Calculated properties

Crystal	Space group	Case	Functional	Remark	Δγ per 1% of sites (dilute random solution estimate) [mJ/m²]
Ag	Fm-3m	Mo on Ag's site at the intrinsic stacking fault on (111)	r²SCAN	this method missed its lab check	1.4
Au	Fm-3m	Se on Au's site at the intrinsic stacking fault on (111)	r2SCAN (VASP)	this method missed its lab check	-6.2
cubic copper	#225	substitutional Zn on the Cu site at the (111) extrinsic stacking fault	r²SCAN	this method missed its lab check	-2.5
hexagonal zirconium	#194	Se substituting for Zr at the I2 intrinsic stacking fault on (0001)	r²SCAN	this method missed its lab check	-30.3
cubic aluminum	#225	P_Al at the (111) CTB	r2SCAN (VASP)	this method missed its lab check; a lower structure may be missing	-5.0
cubic ruthenium metal	#225	Rh_Ru at the (111) intrinsic stacking fault	r2SCAN (VASP)	this method missed its lab check	12.2
cubic iridium	#225	Mg_Ir at the (111) CTB	r²SCAN	this method missed its lab check	-9.2
cubic platinum	#225	Sb_Pt at the (111) intrinsic stacking fault	r²SCAN	this method missed its lab check	-9.3
hexagonal titanium	#194	Fe substituting for Ti at the I2 intrinsic stacking fault on (0001)	r²SCAN	this method missed its lab check; this method probably overstates the magnetism	-16.2
Rh	Fm-3m	Ir on Rh's site at the intrinsic stacking fault on (111)	r²SCAN	this method missed its lab check	0.7
hexagonal germanium	#194	substitutional Sn on the Ge site at the I3 (T2) (0001) stacking fault, net charge 0 e	r2SCAN (VASP)	not checked against measurements; no larger than its uncertainty	0.4
Hf	P63/mmc	Ta on Hf's site at the I2 stacking fault on (0001)	r²SCAN	this method missed its lab check	-10.5